According to PBEsol+DMFT, HfTiCN in Pmma has a calculated band gap E$_{g}$ of 0.00 eV.
According to r2SCANh, RbSbTe$_{2}$ in R-3m has a calculated band gap E$_{g}$ of 1.31 eV.
According to TPSSh, MgTiRhAl in F-43m has a calculated band gap E$_{g}$ of 1.15 eV.
At the r2SCAN+D3(BJ) level, Cs$_{2}$Rb$_{2}$AuBr$_{3}$ in Cmmm shows a calculated band gap E$_{g}$ of 3.71 eV.